{"formula": "Y₂SbTe", "sg": "R3m", "xc": "r2SCAN+rVV10", "4d orbital population per Y atom (occupied states)": 2.1, "5s orbital population per Sb atom (occupied states)": 1.5, "mean energy of the filled antimony 5s states measured from the Fermi level [eV]": -9.77, "5p orbital population per Sb atom (occupied states)": 3.9, "mean energy of the filled antimony 5p states measured from the Fermi level [eV]": -2.86, "5s orbital population per Te atom (occupied states)": 1.7}
{"formula": "Sr₆NiZn", "sg": "Amm2", "xc": "r2SCAN", "volume magnetization μ_0M [T]": 0.009}
{"formula": "MnRhIr₃", "sg": "Cm", "xc": "r2SCAN", "second-order elastic constant C11 [GPa]": 509, "second-order elastic constant C12 [GPa]": 192, "second-order elastic constant C13 [GPa]": 124, "second-order elastic constant C22 [GPa]": 459, "second-order elastic constant C23 [GPa]": 190, "second-order elastic constant C33 [GPa]": 534}
{"formula": "Rb₃AuGe₄", "sg": "Pmmn", "xc": "HSE06", "calculated electronic band gap [eV]": 1.31}